DFT results

Task: estimate the B2GP-PLYP-D3(BJ)//ωB97X-D3(BJ) result for the gas-phase dissociative ionization e⁻ + AsH2(OSiMe3) → AsH(OSiMe3) + H⁺ + 2 e⁻ (remark: not checked against measurements).
Answer: reaction threshold energy from thermochemistry at 0 K 16.41 eV

Task: estimate the PBE0-D3(BJ)//ωB97X-D3(BJ) result for the ionizing collision of an electron with a free C2HCl3 molecule producing CCl2CH + Cl⁺ + 2e (parent molecule: trichloroethylene).
Answer: reaction threshold energy from thermochemistry at 0 K 17.01 eV